Calculated properties

With DFT (r2SCAN), we obtain for YPd2Au8 (C2/m) a density of states within about 0.4 eV of the Fermi level of 0.368 states/eV per atom.